Simulation summary

At the r2SCAN meta-GGA level, CrPt₁₂Sn₃ [P4/mmm] shows a size of the spin moment per chromium atom with spin-orbit interaction included of 3.21 μB and a net spin magnetic moment including spin–orbit interaction of 3.27 μB per formula unit.